Calculated properties

Within DFT-r2SCAN, Sc2MgPt4Al (space group P4/mmm) is found to have a states at the Fermi level of 0.35 per eV per atom.

Within DFT-r2SCAN, La2Ir4AsP3 (space group P-4m2) is found to have a states at the Fermi level of 0.41 per eV per atom.

Mg2Co5InB2 (space group P4/mbm) was studied in DFT-r2SCAN, where its states at the Fermi level equals 0.46 per eV per atom.

PtZnAl2 (space group Cmcm) was studied in DFT-r2SCAN, where its states at the Fermi level equals 0.22 per eV per atom.

Within DFT-r2SCAN, TiSnBi (space group Fddd) is found to have a states at the Fermi level of 0.46 per eV per atom.

Pd12Al3Sb (space group P4/mmm) was studied in DFT-r2SCAN, where its states at the Fermi level equals 0.64 per eV per atom.

Within DFT-r2SCAN, SrPt2AlSi (space group I-4m2) is found to have a states at the Fermi level of 0.45 per eV per atom.

ScCu3 (space group Pmmn) was studied in DFT-r2SCAN, where its states at the Fermi level equals 0.42 per eV per atom.

CaRh2Zn9 (space group I41/amd) was studied in DFT-r2SCAN, where its states at the Fermi level equals 0.41 per eV per atom.

Within DFT-r2SCAN, MgIrGe (space group Pnma) is found to have a states at the Fermi level of 0.36 per eV per atom.

Hf2PtAl3 (space group P63/mmc) was studied in DFT-r2SCAN, where its states at the Fermi level equals 0.56 per eV per atom.

Within DFT-r2SCAN, GdCuGa3 (space group I4mm) is found to have a states at the Fermi level of 0.26 per eV per atom.

Within DFT-r2SCAN, Sr3Pt2Si4 (space group C2/m) is found to have a states at the Fermi level of 0.26 per eV per atom.

Sr3Ni6As4P2 (space group Immm) was studied in DFT-r2SCAN, where its states at the Fermi level equals 0.60 per eV per atom.

Within r2SCAN+rVV10, La4PdTe3 (space group P2/c) is found to have a states at the Fermi level of 0.59 per eV per atom.

La2MgNi3Sb4 (space group P-4m2) was studied in DFT-r2SCAN, where its states at the Fermi level equals 0.35 per eV per atom.